[transition-state theory on optB88-vdW//r2SCAN+rVV10] amorphous HfO₂ surface bearing 6.7 OH groups per nm², reaction HfCl4 → HfCl3* + Cl* at a full inhibitor layer of trimethoxy(propyl)silane (bound by Si(nPr)(OMe)3 + H* → SiC5H13O2* + CH4O; 2.5 per nm²), supercell area 1.19 nm², p_gas = 10 Pa (remark: not checked against measurements; from a constrained structure, not a true saddle; in the adsorbed product the ligand only bridges to the surface; one patch of a glass that a learned potential made; the product can fall back, so it assumes a further step that takes 1 s; the top may be a constrained point on the way into the layer; with estimated vibrations): log₁₀ of the net reaction rate per surface site (s⁻¹) at 150 °C, side reactions ignored = 1.2, log₁₀ of the net reaction rate per surface site (s⁻¹) at 250 °C, side reactions ignored = -1.5, log₁₀ of the net reaction rate per surface site (s⁻¹) at 350 °C, side reactions ignored = -3.4
[transition-state theory on r2SCAN+rVV10] amorphous SiO₂ surface bearing 4.1 OH groups per nm², reaction O-H* + Ir(acac)3 → O-Ir(acac)2* + Hacac (Ir(acac)3 = tris(acetylacetonato)iridium) at a full inhibitor layer of (dimethylamino)trimethylsilane (bound by SiMe3(NMe2) + H* → SiC3H9* + C2H7N; 2.8 per nm²), supercell area 1.45 nm², p_gas = 10 Pa (remark: not checked against measurements; crowded by its periodic images; from a constrained structure, not a true saddle; one patch of a glass that a learned potential made; the final products' energy is unknown; the slab has a lower form; with estimated vibrations): log₁₀ of the net reaction rate per surface site (s⁻¹) at 150 °C, side reactions ignored = -50.8, log₁₀ of the net reaction rate per surface site (s⁻¹) at 250 °C, side reactions ignored = -41.9, log₁₀ of the net reaction rate per surface site (s⁻¹) at 350 °C, side reactions ignored = -35.9
[transition-state theory on r2SCAN+rVV10] pristine W(110), reaction C6H6N* + H2 → aniline + H* at a full inhibitor layer of aniline (bound by aniline → C6H6N* + ½ H2; 2.0 per nm²), supercell area 1.48 nm², p_gas = 10 Pa (remark: this method missed its lab check on layers' densities and losses; a barrierless path may exist; includes a rearrangement of the surface; the adsorbed molecule has a nearly broken bond; the saddle covers only part of the step): log₁₀ of the net reaction rate per surface site (s⁻¹) at 150 °C, side reactions ignored = -23.6, log₁₀ of the net reaction rate per surface site (s⁻¹) at 250 °C, side reactions ignored = -15.2, log₁₀ of the net reaction rate per surface site (s⁻¹) at 350 °C, side reactions ignored = -9.6, log₁₀ of the net reaction rate per surface site (s⁻¹) at 450 °C, side reactions ignored = -6.3
[transition-state theory on r2SCAN+rVV10] β-Si3N4(0001) with 6.0 OH and 6.0 NH per nm², reaction C4H12NOSi* + H* → C4H13NOSi at a full inhibitor layer of bis(dimethylamino)dimethylsilane (bound by SiMe2(NMe2)2 + H* → SiC4H12N* + C2H7N; 2.0 per nm²), 1.50 nm² cell (remark: this method missed its lab check on layers' densities and losses; the adsorbed product is no minimum; the product isn't quite the equation's; the products lie above the transition state; the slab has a lower form): log₁₀ of the net reaction rate per surface site (s⁻¹) at 150 °C, side reactions ignored = -32.1, log₁₀ of the net reaction rate per surface site (s⁻¹) at 250 °C, side reactions ignored = -22.1, log₁₀ of the net reaction rate per surface site (s⁻¹) at 350 °C, side reactions ignored = -15.3, log₁₀ of the net reaction rate per surface site (s⁻¹) at 450 °C, side reactions ignored = -10.5
[transition-state theory on optB88-vdW//r2SCAN+rVV10] pristine Cu(111), reaction [C4H10N]* + Ru(EtCp)2 → EtCp* + [C4H10N]Ru(EtCp) (Ru(EtCp)2 = bis(ethylcyclopentadienyl)ruthenium) at a full inhibitor layer of butylamine (bound by BuNH2 → C4H10N* + ½ H2; 6.1 per nm²), supercell area 1.48 nm², p_gas = 10 Pa (remark: not checked against measurements; a surface atom is drawn up, over an unknown barrier; an inhibitor lifts off the surface, over an unknown barrier; from a constrained structure, not a true saddle; the final products' energy is unknown; with estimated vibrations): log₁₀ of the net reaction rate per surface site (s⁻¹) at 150 °C, side reactions ignored = -58.7, log₁₀ of the net reaction rate per surface site (s⁻¹) at 250 °C, side reactions ignored = -47.6, log₁₀ of the net reaction rate per surface site (s⁻¹) at 350 °C, side reactions ignored = -40.0
[transition-state theory on optB88-vdW//r2SCAN+rVV10] amorphous Al₂O₃ surface bearing 7.2 OH groups per nm², reaction [C6H6N]* + MoO2Br2 → Br* + [C6H6N]MoO2Br at a full inhibitor layer of aniline (bound by aniline + OH* → C6H6N* + H2O; 4.5 per nm²), supercell area 1.11 nm², p_gas = 10 Pa (remark: not checked against measurements; from a constrained structure, not a true saddle; one patch of a glass that a learned potential made; the slab has a lower form; the top may be a constrained point on the way into the layer; with estimated vibrations): log₁₀ of the net reaction rate per surface site (s⁻¹) at 250 °C, side reactions ignored = -14.0, log₁₀ of the net reaction rate per surface site (s⁻¹) at 400 °C, side reactions ignored = -11.1, log₁₀ of the net reaction rate per surface site (s⁻¹) at 550 °C, side reactions ignored = -9.2
[transition-state theory on optB88-vdW//r2SCAN+rVV10] pristine Ru(0001), reaction Hf(NMe2)4 → C8H23HfN4* + H* (by C-H scission; Hf(NMe2)4 = tetrakis(dimethylamido)hafnium) at a full inhibitor layer of methanethiol (bound by MeSH → CH3S* + ½ H2; 6.3 per nm²), less one molecule per cell,, supercell area 1.57 nm², p_gas = 10 Pa (remark: not checked against measurements; assumes that the H is carried off; the inhibitors move aside, over an unknown barrier; with estimated vibrations): log₁₀ of the net reaction rate per surface site (s⁻¹) at 150 °C, side reactions ignored = -6.3, log₁₀ of the net reaction rate per surface site (s⁻¹) at 250 °C, side reactions ignored = -6.4, log₁₀ of the net reaction rate per surface site (s⁻¹) at 350 °C, side reactions ignored = -6.4